Task: estimate the HSE06 hybrid DFT result for a (010)-oriented MnZnF$_4$ surface (space group P2$_1$/c) (thickness t = 7.2 Å) (remark: not the ground state).
Answer: electron affinity (EA) 3.76 eV

Q: What does PET-OMAD-S (machine-learned potential) give for CaIn$_2$Ir$_4$Ge$_4$ (space group I$\bar{4}$2m)?
A: The compression modulus is 145 GPa.

Task: estimate the r2SCAN+D3(BJ)+SOC result for a (101)-oriented Au$_2$Zn$_2$In surface (space group I4/mmm) (thickness t = 10.7 Å).
Answer: N(E) within ~0.2 eV of E$_F$ 0.274 states/eV per atom

Task: estimate the GGA-PBEsol result for a (10$\bar{1}$0)-oriented Nb$_2$RuCo$_3$ surface (space group P6$_3$/mmc) (thickness t = 8.2 Å).
Answer: net magnetization 0.00 μB/atom

Q: What does HSE06 hybrid DFT give for Al substituting for B (Al$_\text{B}$) in Ba$_4$B$_2$N$_4$O (space group Cmce) (on 1 of 8 sublattice sites)?
A: The substitutional energy is 3.59 eV.

Q: What does AM05 give for neutral antisite P on the Cu sublattice (P$_\text{Cu}$) (site 2 of 2) in MgCu$_2$P$_2$O$_8$ (space group P1) (26-atom supercell, elemental reference states) (remark: doubtful: it includes the strain energy of another functional's geometry)?
A: The ΔE$_f$ is -0.06 eV.

Q: What does r2SCAN meta-GGA give for NbV$_5$CoRh (space group Pmm2)?
A: The average bond length from V to its 14 closest atoms is 2.767 Å.

Q: What does r2SCAN meta-GGA give for the (010) surface of La4AuBr5 (space group C2/m) (6.1 Å film)?
A: The WF is 2.74 eV.

Task: estimate the GGA-PBEsol result for Sr3Pd4Sn7 (space group P-1).
Answer: N(E) within ~0.4 eV of E$_F$ 0.447 states/eV per atom

Q: What does vdW-DF give for NbRuAu (space group Cmcm)?
A: The calculated electronic band gap is 0.00 eV.

Task: estimate the r2SCAN meta-GGA result for As substituting for S (As$_\text{S}$) (5-fold site) in SrSnS$_3$ (space group Cmcm) (on 1 of 18 sublattice sites).
Answer: calculated largest energy gap near the Fermi level 0.565 eV and calculated highest occupied to lowest unoccupied eigenvalue gap 0.565 eV

Q: What does GGA-PBEsol give for a (110)-oriented Ra$_2$TlTaO$_6$ surface (space group Fm$\bar{3}$m) (thickness t = 12.0 Å)?
A: The ionization potential is 5.59 eV.

Q: What does GGA-PBEsol give for a (010)-oriented LaRh$_6$In$_5$ surface (space group Cmmm) (thickness t = 6.8 Å)?
A: The WF is 4.54 eV.

Task: estimate the r2SCAN+SOC result for the (100) surface of V3Ga2 (space group P4/mbm) (13.0 Å film).
Answer: N(E) within ~0.2 eV of E$_F$ 0.742 states/eV per atom

Q: What does vdW-DF2 give for a 2D sheet of NbMo$_2$SSe$_5$ (space group Cm) (2 monolayers)?
A: The calculated electronic band gap is 0.00 eV.

Task: estimate the r2SCAN meta-GGA result for Cu substituting for Ni (Cu$_\text{Ni}$) in MgNiO$_2$ (space group Pmmm) (on 1 of 8 sublattice sites).
Answer: total magnetic moment per cell 1 μB and maximum site-projected spin moment 1.579 μB